Simulation summary

Compound, Space group, Theory, Result
La2Fe3O7, P21, r²SCAN, net moment 0.00 μB/atom
K₄Ba₄Ti₃SnRu₄O₂₄, "P4̄3m, cubic", HSE, calculated band gap 1.20 eV
Sc₄CS₅, "P1̄, triclinic", r²SCAN, energy of formation -1.89 eV/atom
TbFe₂SiC, "C2/c, monoclinic", r²SCAN, energy of formation -0.37 eV/atom
FeCo₄Ge, "C2/m, monoclinic", r²SCAN, bulk modulus 182 GPa
Y₈Si, "C2/m, monoclinic", r²SCAN, volume 31.3 Å³/atom
HfSiF₈, "P1̄, triclinic", r²SCAN+rVV10, energy of formation -3.72 eV/atom
Y2PtZrO6, C2/m, r²SCANh, energy of formation -3.17 eV/atom